Computed values

We ran r2SCAN on P diffusion along the (21-31) twin boundary in hcp Ru (remark: this method missed its lab check) and found that its energy of the substitutional P above the most stable state of P there is 0.16 eV, its energy of the pair of substitutional P and a vacancy on Ru sites above the most stable state of P there is 1.34 eV and its energy of the P interstitial or interstitialcy above the most stable state of P there is 0.00 eV.